Computed values

| crystal | space group | system | method | result |
|---|---|---|---|---|
| K₂ZrSi₃O₉ | P6₃/m | electron transport | r2SCAN with spin–orbit coupling | Seebeck coefficient S at T = 900 K and doping concentration 1e+18 cm⁻³ -740 uV/K; Seebeck coefficient S at T = 900 K and doping concentration 1e+19 cm⁻³ -542 uV/K; Seebeck coefficient S at T = 900 K and doping concentration 1e+20 cm⁻³ -351 uV/K; Seebeck coefficient S at T = 900 K and doping concentration 1e+21 cm⁻³ -191 uV/K |
| Sr2TmSbO6 | P21/c | - | DFT (r2SCAN) | Froehlich coupling parameter of the electron polaron 2.10; electron polaron binding energy 130 meV; polaron-renormalized electron effective mass 0.63 m_0; mean polar LO phonon energy 60 meV |
| BaCaAlF7 | P2/c | - | DFT (r2SCAN) | Froehlich coupling parameter of the electron polaron 4.60; electron polaron binding energy 213 meV; polaron-renormalized electron effective mass 1.7 m_0; Fröhlich coupling constant α for holes 32.4; mean polar LO phonon energy 43 meV |
| Ba₂SrO₃ | P3̄m1 | T/K = 300 | DFT (r2SCAN) | median mean free path of heat-carrying phonons 8.6 nm; median phonon group velocity (heat-carrying modes) 2.3 km/s; τ_median of heat-conducting phonons 3.8 ps |